First-principles data

With DFT (r2SCAN), we obtain for AuIr$_{3}$ (R$\bar{3}$m) (under biaxial strain of +2% in the (0001) plane, other dimensions fixed) a mean nearest-neighbor separation of 2.721 Å, a shortest Ir nearest-neighbour distance of 2.691 Å and a maximum distance from Ir to its first-shell neighbors of 2.898 Å.

With DFT (r2SCAN), we obtain for In$_{2}$LiNaTe$_{4}$ (I$\bar{4}$) (strained +3% in shear between [001] and [100]) a mean nearest-neighbor separation of 2.833 Å, a shortest In nearest-neighbour distance of 2.796 Å and a maximum distance from In to its first-shell neighbors of 2.821 Å.

With DFT (r2SCAN), we obtain for P$_{2}$ScTiV$_{2}$ (I4mm) (keeping the ScZrV$_{2}$P$_{2}$ lattice) a mean nearest-neighbor separation of 2.583 Å and a mean distance between the titanium site and the 13 closest atoms of 2.963 Å.

Calculations on 3R-niobium disulphide (R3m) (strained +4.5% in shear between [11$\bar{2}$0] and [0001]) with r2SCAN+D3(BJ) yield a mean nearest-neighbor separation of 2.468 Å, a shortest Nb nearest-neighbour distance of 2.466 Å and a maximum distance from Nb to its first-shell neighbors of 2.478 Å.

Calculations on C$_{2}$P$_{2}$Ta$_{3}$Ti (P3m1) (keeping the TiV$_{3}$C$_{2}$P$_{2}$ lattice) with DFT (r2SCAN) yield a mean nearest-neighbor separation of 2.176 Å and a mean distance between the tantalum site and the 3 closest atoms of 2.124 Å.

Calculations on Ag$_{2}$CuO$_{4}$Sb (P1) (keeping the Ag$_{2}$CuAsO$_{4}$ lattice) with DFT (PBEsol) yield a mean nearest-neighbor separation of 1.988 Å and a mean distance between the antimony site and the 4 closest atoms of 1.913 Å.

With DFT (r2SCAN), we obtain for Au$_{2}$Mn (I4/mmm) (keeping the TiAu$_{2}$ lattice) a mean nearest-neighbor separation of 2.784 Å and a mean distance between the manganese site and the 10 closest atoms of 2.818 Å.

With DFT (r2SCAN), we obtain for RbLi2VO4 (I-42m) (on the lattice of KLi2VO4) a mean nearest-neighbor separation of 1.914 Å and a mean distance between the rubidium site and the 4 closest atoms of 2.605 Å.

With DFT (r2SCAN), we obtain for Co$_{2}$Ni$_{2}$Ru (R$\bar{3}$m) (under biaxial strain of +1.6% in the (0001) plane, other dimensions fixed) a mean nearest-neighbor separation of 2.501 Å, a shortest Ru nearest-neighbour distance of 2.576 Å and a maximum distance from Ru to its first-shell neighbors of 2.590 Å.

Calculations on magnesium cyanamide (P6$_{3}$/mmc) (strained +2.25% in shear between [1$\bar{1}$00] and [11$\bar{2}$0]) with DFT (r2SCAN) yield a mean nearest-neighbor separation of 1.464 Å, a shortest C nearest-neighbour distance of 1.226 Å and a maximum distance from C to its first-shell neighbors of 1.226 Å.

With DFT (r2SCAN), we obtain for layered hexagonal MgMoN$_{2}$ (strained +2.25% in shear between [0001] and [11$\bar{2}$0]) a mean nearest-neighbor separation of 2.111 Å, a shortest N nearest-neighbour distance of 2.107 Å and a maximum distance from N to its first-shell neighbors of 2.181 Å.

Calculations on AlPt$_{2}$V (Fm$\bar{3}$m) (keeping the VNi$_{2}$Al lattice) with DFT (r2SCAN) yield a mean nearest-neighbor separation of 2.489 Å and a mean distance between the platinum site and the 8 closest atoms of 2.489 Å.

Calculations on Ba5Sb2OTe (P4/mmm) (on the lattice of Ba5Sb2OSe) with hybrid DFT (HSE06) yield a mean nearest-neighbor separation of 3.100 Å and a mean distance between the tellurium site and the 2 closest atoms of 3.283 Å.

With DFT (r2SCAN), we obtain for CaPb$_{2}$SnTe$_{4}$ (P4/mmm) (keeping the SrPb$_{2}$SnTe$_{4}$ lattice) a mean nearest-neighbor separation of 3.267 Å and a mean distance between the calcium site and the 6 closest atoms of 3.278 Å.

With DFT (r2SCAN), we obtain for MoN$_{2}$Zr (P312) (keeping the TiMoN$_{2}$ lattice) a mean nearest-neighbor separation of 2.128 Å and a mean distance between the zirconium site and the 6 closest atoms of 2.183 Å.

With DFT (r2SCAN), we obtain for CdSe$_{4}$Sn$_{4}$Te (Imm2) (keeping the CdZn$_{4}$Se$_{4}$Te lattice) a mean nearest-neighbor separation of 2.492 Å and a mean distance between the tin site and the 4 closest atoms of 2.551 Å.